Computed values

[time-dependent LDA] monoclinic IrPt2B3 in C2/m: main EELS peak energy (TDDFT) = 29.9 eV
[time-dependent LDA] hexagonal Mo4C3 in P-6m2: main EELS peak energy (TDDFT) = 26.4 eV
[time-dependent LDA] orthorhombic K3SrSn in Cmcm: main EELS peak energy (TDDFT) = 7.4 eV
[time-dependent LDA] AlBC2 in R-3m: main EELS peak energy (TDDFT) = 22.9 eV
[time-dependent LDA] orthorhombic W2TcAlSi5 in Fmm2: main EELS peak energy (TDDFT) = 21.6 eV
[time-dependent r2SCAN] monoclinic aluminum arsenate in P2/c: main EELS peak energy (TDDFT) = 27.7 eV
[time-dependent LDA] tetragonal Ta4AlC5 in I4/m: main EELS peak energy (TDDFT) = 24.5 eV
[time-dependent r2SCAN] trigonal W9Al2Si in P-3c1: main EELS peak energy (TDDFT) = 23.6 eV